formula, symmetry, system, method, remark, mean electron effective mass [electron masses]
Sn3ZnO4, R3m, at 1 GPa, LDA, -, 0.65
ordered Cd0.75Zn0.25S, #8, "+2.4% strain along [100], no Poisson relaxation", optB88-vdW, -, 0.12
CdAlS2Cl, #10, at 3 gigapascals, LDA, -, 0.26
AlB3N4, #44, at 4.5 gigapascals, GFN1-xTB (tight binding), -, 0.63
Rb2PtC2, P-3m1, on the lattice of K2PtC2, TPSS, -, 0.32
CuP2SbSe6, #5, -, r2SCAN+rVV10, -, 0.60
Pb2ZrSnO6, I4mm, -, PBE, -, 0.33
WMo3S8, Imm2, -, rev-vdW-DF2, doubtful, 0.61